With r²SCAN, we obtain for ordered Mg1.5Zn1.5As2 (space group Cm) a calculated least direct gap of 0.71 eV.
With HSE, we obtain for C10H9ClN2O6 (space group P-1) a calculated least direct gap of 3.94 eV and a calculated band gap with spin-orbit coupling of 3.90 eV.
Calculations on the lutetium mercury sulfide Lu2HgS4 (space group Fd-3m) with HSE yield a calculated least direct gap of 1.22 eV, a calculated band gap with spin-orbit coupling of 1.17 eV and a calculated least direct gap with spin-orbit coupling of 1.17 eV.
With HSE, we obtain for Ba3Se2S (space group P-3m1) a calculated least direct gap of 3.07 eV, a calculated band gap with spin-orbit coupling of 2.73 eV and a calculated least direct gap with spin-orbit coupling of 2.93 eV.
With HSE, we obtain for the thallium manganese indium oxide Tl2MnInO6 (space group P1) a calculated least direct gap of 0.84 eV.
Calculations on LaTl5Po4 (space group C2/m) with r²SCAN+rVV10 yield a calculated least direct gap of 1.06 eV and a calculated band gap with spin-orbit coupling of 0.33 eV.
Calculations on the rubidium lead vanadium sulfide RbPbVS4 (space group P21/m) with HSE yield a calculated least direct gap of 2.50 eV, a calculated band gap with spin-orbit coupling of 2.36 eV and a calculated least direct gap with spin-orbit coupling of 2.42 eV.
With HSE, we obtain for the potassium sodium europium chloride K2NaEuCl6 (space group R-3m) a calculated least direct gap of 2.65 eV.
With GW (G₀W₀@r²SCAN), we obtain for the calcium palladium fluoride CaPdF4 (space group I4/mcm) a calculated least direct gap of 4.91 eV, a quasiparticle weight at valence top of 0.77, a quasiparticle weight at conduction bottom of 0.77, a calculated band gap with spin-orbit coupling of 4.88 eV and a calculated least direct gap with spin-orbit coupling of 4.88 eV.
With r²SCAN+rVV10, we obtain for the barium gold antimonide Ba8AuSb5 (space group I-4) a calculated least direct gap of 1.01 eV and a calculated band gap with spin-orbit coupling of 0.65 eV.
With r²SCAN, we obtain for the zinc iron selenide Zn4FeSe5 (space group Cm) a calculated least direct gap of 0.83 eV.
With HSE, we obtain for CsRbTiTe3 (space group C2/m) a calculated least direct gap of 1.44 eV, a calculated band gap with spin-orbit coupling of 1.41 eV and a calculated least direct gap with spin-orbit coupling of 1.41 eV.
Calculations on the potassium uranium plutonium sulfide K2UPuS4 (space group P2/m) with HSE yield a calculated least direct gap of 0.57 eV.
With r²SCAN+rVV10, we obtain for Cs2CeBr2Cl4 (space group I4/mmm) a calculated least direct gap of 1.62 eV.
Calculations on YbGe(PO4)2 (space group C2/c) with HSE yield a calculated least direct gap of 1.83 eV, a calculated band gap with spin-orbit coupling of 1.21 eV and a calculated least direct gap with spin-orbit coupling of 1.21 eV.
With HSE, we obtain for LiGaCl4 (lithium tetrachlorogallate) (space group I-4) a calculated least direct gap of 6.18 eV and a calculated band gap with spin-orbit coupling of 6.16 eV.